{"formula": "hexagonal Sc6IrTeSe", "sg": "P-62c", "xc": "rVV10", "remark": "doubtful: it includes the strain energy of another functional's geometry", "mixing energy relative to Sc6IrTe2 and Sc6IrSe2 in the P-62m structure [meV atom⁻¹]": 9.524}